* Mn8Ga2Al7Sn (P4/nmm): DFT-r2SCAN maximum magnetic moment on an individual atom 3.38 μ_B, magnetic energy difference ΔE = E_other − EFM (lowest-energy other order) -55 meV per magnetic atom
* trigonal Sc6Al4B9 (P-3m1, #164): DFT-r2SCAN K0 128 GPa
* tetragonal iron platinum (I41/amd, #141): DFT-r2SCAN maximum magnetic moment on an individual atom 3.28 μ_B, saturation magnetization 1.50 T, absolute spin polarisation at the Fermi level 63 %, magnetic energy difference ΔE = E_other − EFM (lowest-energy other order) 50 meV per magnetic atom; vs expt.: FePt (CuAuI type, P4/mmm): ordered moment = 2.8 μB (for Fe, 300 K, atomically ordered); FePt (P4/mmm): saturation magnetisation = 1.382 T (bulk)
* monoclinic HfTa2C3 (131) (C2/m, #12): DFT-r2SCAN E_vac − EF 3.3 eV
* tetragonal lithium nickel vanadate (P4122, #91): DFT-HSE06 theoretical energy band gap 4.0 eV
* hexagonal cesium fluoride (P63/mmc, #194): DFT-r2SCAN theoretical energy band gap 6.2 eV; vs expt.: CsF (Fm-3m): band gap = 9.8 eV (single crystal, direct)
* Ca7In2O10 (P-1): DFT-r2SCAN modulus of elasticity in shear 70 GPa, Young's modulus of elasticity 175 GPa
* rhombohedral NaCa3Hf4N8 (R-3m, #166): DFT-r2SCAN modulus of elasticity in shear 118 GPa, Young's modulus of elasticity 288 GPa